| Compound | System | Theory | Remark | Result |
|---|---|---|---|---|
| solid Er(iPr-guan)3 | molecular crystal in the P1̄ structure, primitive cell of 2 formula units | r2SCAN+rVV10//rev-vdW-DF2 | the same calculation in rev-vdW-DF2 missed its lab check on differences between like compounds; melting and decomposition are ignored | log10 of the vapor pressure in Pa (25 °C) -8.9; log10 of the vapor pressure in Pa (150 °C) -0.9; log10 of the vapor pressure in Pa (200 °C) 1.1; log10 of the vapor pressure in Pa (250 °C) 2.7; sublimation temperature at a vapor pressure of 1 Torr 503 K |
| solid Ba(C5Me5)2(C4H13N3) (C4H13N3 has SMILES NCCNCCN) | molecular crystal, space group C2/c, 4 formula units per primitive cell, an ordered model of a disordered crystal | r2SCAN+rVV10//rev-vdW-DF2 | the same calculation in rev-vdW-DF2 missed its lab check on differences between like compounds; melting and decomposition are ignored; a very soft mode may overstate the entropy and pressure | log10 of the vapor pressure in Pa (25 °C) -13.5; log10 of the vapor pressure in Pa (225 °C) -0.9; log10 of the vapor pressure in Pa (275 °C) 0.8; log10 of the vapor pressure in Pa (325 °C) 2.2; sublimation temperature at a vapor pressure of 1 Torr 595 K |
| VF₅ (solid) | chain structure, space group Pnma, 8 formula units per primitive cell | rev-vdW-DF2 | this method missed its lab check on differences between like compounds; melting and decomposition are ignored; this functional's sublimation energies depend on the pseudopotentials | log10 of the vapor pressure in Pa (-175 °C) -5.7; log10 of the vapor pressure in Pa (-125 °C) 1.2; log10 of the vapor pressure in Pa (-75 °C) 4.6; log10 of the vapor pressure in Pa (25 °C) 7.9; sublimation temperature at a vapor pressure of 1 Torr 159 K |
| solid Fe3(CO)9Te2 | molecular crystal, space group P-1, 2 formula units per primitive cell | r2SCAN+rVV10//rev-vdW-DF2 | the same calculation in rev-vdW-DF2 missed its lab check on differences between like compounds; melting and decomposition are ignored | log10 of the vapor pressure in Pa (25 °C) -3.8; log10 of the vapor pressure in Pa (50 °C) -2.1; log10 of the vapor pressure in Pa (100 °C) 0.6; log10 of the vapor pressure in Pa (150 °C) 2.6; sublimation temperature at a vapor pressure of 1 Torr 411 K |
| solid Ti2(dmae)4(C2H4O2)2 (C2H4O2 has SMILES [O-]CC[O-]) | molecular crystal, space group P-1, 1 formula unit per primitive cell | r2SCAN-D4//rev-vdW-DF2 | the same calculation in rev-vdW-DF2 missed its lab check on differences between like compounds; melting and decomposition are ignored; this method overstates metal-organics' vapor pressures, on average over tenfold | log10 of the vapor pressure in Pa (25 °C) -5.9; log10 of the vapor pressure in Pa (175 °C) 1.5; log10 of the vapor pressure in Pa (225 °C) 3.0; log10 of the vapor pressure in Pa (275 °C) 4.2; sublimation temperature at a vapor pressure of 1 Torr 468 K |
| solid C9H27B3N6 (SMILES CN(C)B1N(C)B(N(C)C)N(C)B(N(C)C)N1C) | molecular crystal in the P1̄ structure, primitive cell of 2 formula units | rev-vdW-DF2 | this method missed its lab check on differences between like compounds; melting and decomposition are ignored; this functional's sublimation energies depend on the pseudopotentials | log10 of the vapor pressure in Pa (25 °C) -2.9; log10 of the vapor pressure in Pa (75 °C) 0.0; log10 of the vapor pressure in Pa (125 °C) 2.2; log10 of the vapor pressure in Pa (175 °C) 3.8; sublimation temperature at a vapor pressure of 1 Torr 397 K |
| solid Re(C5H4I)(CO)3 (C5H4I has SMILES Ic1cc[cH-]c1) | molecular lattice, space group P212121, primitive-cell Z = 4 | PBE0-D4//rev-vdW-DF2 | the same calculation in rev-vdW-DF2 missed its lab check on differences between like compounds; melting and decomposition are ignored; this method overstates metal-organics' vapor pressures, on average over tenfold; a very soft mode may overstate the entropy and pressure | log10 of the vapor pressure in Pa (25 °C) -0.9; log10 of the vapor pressure in Pa (75 °C) 1.5; log10 of the vapor pressure in Pa (125 °C) 3.4; sublimation temperature at a vapor pressure of 1 Torr 363 K |
| solid Fe(C10H14O2)(CO)3 (C10H14O2 has SMILES CCCC(=O)OC1=CC=CCC1) | molecular crystal, space group P21/c, 4 formula units per primitive cell | PBE0-D4//rev-vdW-DF2 | the same calculation in rev-vdW-DF2 missed its lab check on differences between like compounds; melting and decomposition are ignored; this method overstates metal-organics' vapor pressures, on average over tenfold | log10 of the vapor pressure in Pa (25 °C) 1.7; log10 of the vapor pressure in Pa (50 °C) 2.9; log10 of the vapor pressure in Pa (100 °C) 4.8; log10 of the vapor pressure in Pa (150 °C) 6.2; sublimation temperature at a vapor pressure of 1 Torr 306 K |
| solid Os2(C5H4Me)2(CO)4 | hypothetical molecular crystal isostructural with its ruthenium counterpart, space group P21/c, 2 formula units per primitive cell | rev-vdW-DF2 | this method missed its lab check on differences between like compounds; melting and decomposition are ignored; this method overstates metal-organics' vapor pressures, on average over tenfold; this functional's sublimation energies depend on the pseudopotentials | log10 of the vapor pressure in Pa (25 °C) -7.6; log10 of the vapor pressure in Pa (175 °C) 0.5; log10 of the vapor pressure in Pa (225 °C) 2.1; log10 of the vapor pressure in Pa (275 °C) 3.4; sublimation temperature at a vapor pressure of 1 Torr 499 K |
| solid Al(acac)3 | molecular crystal, space group P21/c, 4 formula units per primitive cell | r2SCAN-D4//rev-vdW-DF2 | the same calculation in rev-vdW-DF2 missed its lab check on differences between like compounds; melting and decomposition are ignored; this method overstates metal-organics' vapor pressures, on average over tenfold | log10 of the vapor pressure in Pa (25 °C) -2.5; log10 of the vapor pressure in Pa (75 °C) 0.7; log10 of the vapor pressure in Pa (125 °C) 3.1; log10 of the vapor pressure in Pa (175 °C) 4.9 |
| solid Mg2(C9H20NSi)4 (C9H20NSi has SMILES C[Si](C)(C)[N-]C1CCCCC1) | molecular solid, space group: P1̄, formula units per primitive cell: 1 | rev-vdW-DF2 | this method missed its lab check on differences between like compounds; melting and decomposition are ignored; this method overstates metal-organics' vapor pressures, on average over tenfold; a very soft mode may overstate the entropy and pressure; this functional's sublimation energies depend on the pseudopotentials | log10 of the vapor pressure in Pa (25 °C) -13.5; log10 of the vapor pressure in Pa (225 °C) 0.5; log10 of the vapor pressure in Pa (275 °C) 2.4; log10 of the vapor pressure in Pa (325 °C) 4.0; sublimation temperature at a vapor pressure of 1 Torr 540 K |
| solid Al(hfac)3 | molecular crystal, space group P21/c, 4 formula units per primitive cell, hypothetical packing copied from the Cr analogue | r2SCAN-D4//rev-vdW-DF2 | the same calculation in rev-vdW-DF2 missed its lab check on differences between like compounds; melting and decomposition are ignored; this method overstates metal-organics' vapor pressures, on average over tenfold; a very soft mode may overstate the entropy and pressure | log10 of the vapor pressure in Pa (25 °C) 1.6 |
| solid Tl(C12H28NP2S2) (C12H28NP2S2 has SMILES CC(C)P(=S)(N=P([S-])(C(C)C)C(C)C)C(C)C) | molecular crystal in the P1̄ structure, primitive cell of 2 formula units | rev-vdW-DF2 | this method missed its lab check on differences between like compounds; melting and decomposition are ignored; this method overstates metal-organics' vapor pressures, on average over tenfold; the crystal's vibrations may need more k-points; this functional's sublimation energies depend on the pseudopotentials | log10 of the vapor pressure in Pa (25 °C) -7.7; log10 of the vapor pressure in Pa (150 °C) -0.1; log10 of the vapor pressure in Pa (200 °C) 1.8; log10 of the vapor pressure in Pa (250 °C) 3.3; sublimation temperature at a vapor pressure of 1 Torr 484 K |
| solid OsF6 | molecular crystal, space group Pnma, 4 formula units per primitive cell | rev-vdW-DF2 | this method missed its lab check on differences between like compounds; melting and decomposition are ignored; the crystal's vibrations may need more k-points; the crystal's electronic state is unsure; a free molecule's electronic state is unsure; this functional's sublimation energies depend on the pseudopotentials | log10 of the vapor pressure in Pa (-125 °C) -1.3; log10 of the vapor pressure in Pa (-75 °C) 2.5; log10 of the vapor pressure in Pa (-25 °C) 4.8; log10 of the vapor pressure in Pa (25 °C) 6.3; sublimation temperature at a vapor pressure of 1 Torr 191 K |
| solid Au2(C10H17N2)2 (C10H17N2 has SMILES CC1(C)CC2CC(C)(C)[N-]C2=N1) | 4-formula-unit primitive cell of the Pbca molecular solid | r2SCAN+rVV10//rev-vdW-DF2 | the same calculation in rev-vdW-DF2 missed its lab check on differences between like compounds; melting and decomposition are ignored | log10 of the vapor pressure in Pa (25 °C) -12.4; log10 of the vapor pressure in Pa (250 °C) 0.1; log10 of the vapor pressure in Pa (300 °C) 1.5; log10 of the vapor pressure in Pa (350 °C) 2.7; sublimation temperature at a vapor pressure of 1 Torr 597 K |
| solid Fe(C6H6O)(CO)3 (C6H6O has SMILES C=c1ccoc1=C) | molecular crystal in the P2/c structure, primitive cell of 4 formula units | PBE0-D4//rev-vdW-DF2 | the same calculation in rev-vdW-DF2 missed its lab check on differences between like compounds; melting and decomposition are ignored; this method overstates metal-organics' vapor pressures, on average over tenfold | log10 of the vapor pressure in Pa (-25 °C) 1.2; log10 of the vapor pressure in Pa (25 °C) 3.6; log10 of the vapor pressure in Pa (75 °C) 5.4; sublimation temperature at a vapor pressure of 1 Torr 265 K |
| solid Sn(C7H5O2)2(Me)2 (C7H5O2 has SMILES O=c1cccccc1[O-]) | molecular crystal in the P21/c structure, primitive cell of 4 formula units | rev-vdW-DF2 | this method missed its lab check on differences between like compounds; melting and decomposition are ignored; this method overstates metal-organics' vapor pressures, on average over tenfold; this functional's sublimation energies depend on the pseudopotentials | log10 of the vapor pressure in Pa (25 °C) -5.2; log10 of the vapor pressure in Pa (125 °C) 0.6; log10 of the vapor pressure in Pa (175 °C) 2.4; log10 of the vapor pressure in Pa (225 °C) 3.9; sublimation temperature at a vapor pressure of 1 Torr 439 K |
| solid Mg(C2H12B2N)2(dme) (C2H12B2N has SMILES [BH3-][N+]([BH3-])(C)C) | molecular crystal, space group C2/c, 4 formula units per primitive cell | PBE0-D4//rev-vdW-DF2 | the same calculation in rev-vdW-DF2 missed its lab check on differences between like compounds; melting and decomposition are ignored; this method overstates metal-organics' vapor pressures, on average over tenfold | log10 of the vapor pressure in Pa (25 °C) -2.2; log10 of the vapor pressure in Pa (150 °C) 3.2; log10 of the vapor pressure in Pa (200 °C) 4.6; log10 of the vapor pressure in Pa (250 °C) 5.7; sublimation temperature at a vapor pressure of 1 Torr 389 K |
| solid Al2(tmeda)(Me)6 | molecular crystal in the P21/c structure, primitive cell of 2 formula units | r2SCAN+rVV10//rev-vdW-DF2 | the same calculation in rev-vdW-DF2 missed its lab check on differences between like compounds; melting and decomposition are ignored | log10 of the vapor pressure in Pa (100 °C) -0.6; log10 of the vapor pressure in Pa (150 °C) 1.6 |